Ru(0001) (clean surface), reaction Ti(NMe2)4 → Ti(NMe2)3* + NMe2* (Ti(NMe2)4 = tetrakis(dimethylamido)titanium) at a full inhibitor layer of butanethiol (bound by BuSH → C4H9S* + ½ H2; 5.7 per nm²), 1.57 nm² cell, gas at 10 Pa by transition-state theory on rev-vdW-DF2//r2SCAN+rVV10 (remark: not checked against measurements; a surface atom is drawn up, over an unknown barrier; from a constrained structure, not a true saddle; the top may be a constrained point on the way into the layer; with estimated vibrations) → lg(k/s⁻¹) for the reaction starting from the adsorbed state, 250 °C -63.1
Cu(111) (clean surface), reaction Hf(OtBu)4 → Hf(OtBu)3* + OtBu* (Hf(OtBu)4 = tetrakis(tert-butoxo)hafnium) at a full inhibitor layer of pyridine (bound by pyridine → C5H4N* + ½ H2; 4.7 per nm²), 1.48 nm² cell, gas at 10 Pa by transition-state theory on rev-vdW-DF2//r2SCAN+rVV10 (remark: not checked against measurements; a surface atom is drawn up, over an unknown barrier; from a constrained structure, not a true saddle; with estimated vibrations) → lg(k/s⁻¹) for the reaction starting from the adsorbed state, 250 °C -25.9
methylated amorphous SiO2 (a model of SiOCH), with 2.8 Si-CH3 and 1.4 OH per nm², reaction O-[C3H9Si]* + Hf(NMe2)4 → O-Hf(NMe2)3* + [C3H9Si]NMe2 (Hf(NMe2)4 = tetrakis(dimethylamido)hafnium) at a full inhibitor layer of (dimethylamino)trimethylsilane (bound by SiMe3(NMe2) + H* → SiC3H9* + C2H7N; 0.7 per nm²), 1.45 nm² cell, gas at 10 Pa by transition-state theory on ωB97M-V//r2SCAN+rVV10 (remark: not checked against measurements; an unconfirmed saddle; one patch of a glass that a learned potential made; the slab may have a lower form; with estimated vibrations) → lg(k/s⁻¹) for the reaction starting from the adsorbed state, 250 °C -3.0
amorphous HfO2 with 6.7 OH per nm², reaction C4H12NSi* + H2O → C4H13NOSi + H* at a full inhibitor layer of bis(dimethylamino)dimethylsilane (bound by SiMe2(NMe2)2 + H* → SiC4H12N* + C2H7N; 1.7 per nm²), 1.19 nm² cell, gas at 10 Pa by transition-state theory on HSE06-D3(BJ)//r2SCAN+rVV10 (remark: r2SCAN+rVV10 missed its lab check on layers' densities and losses; one patch of a glass that a learned potential made; the saddle covers only part of the step; with estimated vibrations) → lg(k/s⁻¹) for the reaction starting from the adsorbed state, 250 °C -3.1
a-Al2O3 with a surface OH coverage of 7.2 per nm², reaction Si2H6 → SiH2(SiH3)* + H*, 1.11 nm² cell, gas at 10 Pa by transition-state theory on optB88-vdW//r2SCAN+rVV10 (remark: r2SCAN+rVV10 missed its lab check on sticking probabilities; a lower path may exist; includes a surface proton's move; one patch of a glass that a learned potential made; the saddle may be that of another motion; the slab has a lower form; with estimated vibrations) → lg(k/s⁻¹) for the reaction starting from the adsorbed state, 250 °C -1.9
W(110) (clean surface), reaction [C6H5N]H* + HfCp2Cl2 → [C6H5N]Hf(C5H5)2Cl* + HCl (HfCp2Cl2 = dichlorobis(cyclopentadienyl)hafnium) at a full inhibitor layer of aniline (bound by aniline → C6H6N* + ½ H2; 2.0 per nm²), 1.48 nm² cell, gas at 10 Pa by transition-state theory on optB88-vdW//r2SCAN+rVV10 (remark: not checked against measurements; from a constrained structure, not a true saddle; with estimated vibrations) → lg(k/s⁻¹) for the reaction starting from the adsorbed state, 250 °C 3.0
amorphous Si3N4 with 4.3 NH2 and 4.3 NH per nm², reaction Mo(CO)6 → MoC6O6(NH2)* (in which the surface's Si-N bond parts, with what it took from the surface in brackets) at a full inhibitor layer of HCOOH (bound by HCOOH + NH2* → CHO2* + NH3; 4.3 per nm²), 1.16 nm² cell, gas at 10 Pa by transition-state theory on optB88-vdW//r2SCAN+rVV10 (remark: not checked against measurements; its edge-sharing tetrahedra may be unusually reactive; one patch of a glass that a learned potential made; the slab has a lower form; with estimated vibrations) → lg(k/s⁻¹) for the reaction starting from the adsorbed state, 250 °C -3.4